| compound | space group | case | theory | remark | result |
|---|---|---|---|---|---|
| HfRhAs | Pnma, orthorhombic | - | DFT-HSE06 | - | electronic density of states near the Fermi level (within about 0.4 eV) 0.136 states/eV per atom |
| TiNbMo2N4 | P-6m2, hexagonal | neutral niobium antisite on the molybdenum site (Nb_{Mo}), 32-atom cell | HSE03 | - | electronic density of states near the Fermi level (within about 0.4 eV) 0.316 states/eV per atom |
| Sn2Cr3Se8 | C2/m, monoclinic | neutral missing tin atom (v_{Sn}), 26-atom cell | DFT-PBEsol | - | electronic density of states near the Fermi level (within about 0.4 eV) 0.519 states/eV per atom; spin polarisation of the electronic states near the Fermi level 42.50 %; M_tot per cell 13.81 Bohr magnetons; maximum local spin moment 2.678 Bohr magnetons |
| Y2PdIn8 | P4/mmm | - | DFT-PBEsol | - | electronic density of states near the Fermi level (within about 0.4 eV) 0.362 states/eV per atom |
| RuSn2 | I4/mcm | Ge substituting for Sn, 25% Ge | SCAN | - | electronic density of states near the Fermi level (within about 0.4 eV) 0.595 states/eV per atom |
| ordered CaAl1.5Ga2.5 | C222, orthorhombic | - | DFT-PBEsol | - | electronic density of states near the Fermi level (within about 0.4 eV) 0.304 states/eV per atom; max. Γ phonon freq. (computed cell) 303.4 cm-1; enthalpy of mixing ΔH_mix from the I4/mmm end members CaAl4 and CaGa4 -54.85 meV/atom |
| Ta5B2P | Fmmm, orthorhombic | cobalt-for-tantalum substitution (Co_{Ta}) (4-fold site), 1 in 20 | r2SCAN+rVV10 | - | electronic density of states near the Fermi level (within about 0.4 eV) 0.269 states/eV per atom; spin polarisation of the electronic states near the Fermi level -4.74 %; M_tot per cell 1.003 Bohr magnetons; maximum local spin moment 1.060 Bohr magnetons |
| Sc3Rh4Zn | R-3m, rhombohedral | hafnium-for-scandium substitution (Hf_{Sc}) (14-fold site), 1 in 12 | DFT-HSE06 | - | electronic density of states near the Fermi level (within about 0.4 eV) 0.222 states/eV per atom |
| MoVS4 | C2/m, monoclinic | - | r2SCAN+D3(BJ) | - | electronic density of states near the Fermi level (within about 0.4 eV) 0.490 states/eV per atom |
| Mo4Al3 | I4/mmm, tetragonal | - | AM05 | - | electronic density of states near the Fermi level (within about 0.4 eV) 0.545 states/eV per atom |
| Sc5As4Se | Immm | neutral Sc vacancy (site 1 of 3), 30-atom cell | DFT-HSE06 | - | electronic density of states near the Fermi level (within about 0.4 eV) 0.083 states/eV per atom |
| BaPdP | P-6m2 | neutral Pd-on-P antisite, 24-atom cell | r2SCAN+SOC | doubtful | electronic density of states near the Fermi level (within about 0.4 eV) 0.485 states/eV per atom |
| 2H-NbSe2 | - | neutral missing niobium atom (v_{Nb}), 24-atom cell | r2SCAN+D3(BJ) | - | electronic density of states near the Fermi level (within about 0.4 eV) 0.579 states/eV per atom |
| La3Ru2 | R-3c | neutral H interstitial, 30-atom cell | DFT-PBEsol | - | electronic density of states near the Fermi level (within about 0.4 eV) 0.637 states/eV per atom |
| TaMo4Si3 | C2/c | neutral Si vacancy (next to 8 Mo and 2 Ta), 32-atom cell | r2SCAN+SOC | - | electronic density of states near the Fermi level (within about 0.4 eV) 0.592 states/eV per atom |
| YAuIn | P31m, trigonal | neutral indium antisite on the yttrium site (In_{Y}), 27-atom cell | DFT (LDA) | - | electronic density of states near the Fermi level (within about 0.4 eV) 0.446 states/eV per atom |
| SrRuCoAs2 | I-4m2, tetragonal | - | HSEsol | - | electronic density of states near the Fermi level (within about 0.4 eV) 0.286 states/eV per atom |
| SrMg8Ir4 | I4/mmm, tetragonal | - | HLE17 | - | electronic density of states near the Fermi level (within about 0.4 eV) 0.530 states/eV per atom |
| HfZr4In | P2/m | - | DFT-r2SCAN | - | electronic density of states near the Fermi level (within about 0.4 eV) 1.077 states/eV per atom; Voigt–Reuss–Hill shear modulus 40.07 GPa; VRH-averaged elastic modulus E 105.9 GPa; Poisson's ratio (Voigt–Reuss–Hill average) 0.321; v_L (polycrystal) 4.344 km s⁻¹; aggregate shear-wave velocity V_S 2.230 km s⁻¹ |
| Zr2RuGe2 | P4/mbm, tetragonal | neutral ruthenium interstitial (Ru_{i}), 30-atom cell | DFT-PBEsol | - | electronic density of states near the Fermi level (within about 0.4 eV) 0.479 states/eV per atom |
| AuSnSb | P3m1, trigonal | neutral missing antimony atom (v_{Sb}), 27-atom cell | OFR2 | - | electronic density of states near the Fermi level (within about 0.4 eV) 0.493 states/eV per atom |
| Hf3Ge2 | P4/mbm | Co substituting for Hf (6-fold site), 16.7% Co | N12-SX | - | electronic density of states near the Fermi level (within about 0.4 eV) 0.301 states/eV per atom |
| LaMn2BSi2 | P4/mmm, tetragonal | neutral silicon antisite on the boron site (Si_{B}), 24-atom cell | DFT-PBEsol | - | electronic density of states near the Fermi level (within about 0.4 eV) 0.646 states/eV per atom; spin polarisation of the electronic states near the Fermi level -10.10 %; M_tot per cell 2.807 Bohr magnetons; maximum local spin moment 0.478 Bohr magnetons |
| TiAgAl2 | P4/mmm, tetragonal | neutral missing titanium atom (v_{Ti}), 32-atom cell | SCAN+rVV10 | - | electronic density of states near the Fermi level (within about 0.4 eV) 0.446 states/eV per atom |
| YScB4 | P6/mmm | - | DFT (LDA) | - | electronic density of states near the Fermi level (within about 0.4 eV) 0.323 states/eV per atom |
| Heusler LiNi2Ge | Fm-3m | Au substituting for Ni, 1 in 16 | DFT (LDA) | - | electronic density of states near the Fermi level (within about 0.4 eV) 0.585 states/eV per atom |
| Ti2ZnN MAX phase | - | niobium-for-titanium substitution (Nb_{Ti}), 1 in 16 | r2SCAN+rVV10 | - | electronic density of states near the Fermi level (within about 0.4 eV) 0.490 states/eV per atom |
| Al | I4/mmm, tetragonal | gold substitutional (Au_{Al}), 1 in 36 | DFT-HSE06 | - | electronic density of states near the Fermi level (within about 0.4 eV) 0.332 states/eV per atom |
| ordered Hf0.5Zr0.5Ag | Cmm2, orthorhombic | - | DFT (LDA) | - | electronic density of states near the Fermi level (within about 0.4 eV) 0.502 states/eV per atom |
| Mo2ReSnS8 | Imm2, orthorhombic | - | r2SCAN+rVV10 | - | electronic density of states near the Fermi level (within about 0.4 eV) 0.095 states/eV per atom |
| Hf2TiS2Se4 | P-3m1 | neutral Ti vacancy, 36-atom cell | r2SCAN+D3(BJ) | - | electronic density of states near the Fermi level (within about 0.4 eV) 0.286 states/eV per atom |
| CaLa2Cu3 | P4/mmm, tetragonal | - | LAK | - | electronic density of states near the Fermi level (within about 0.4 eV) 0.751 states/eV per atom |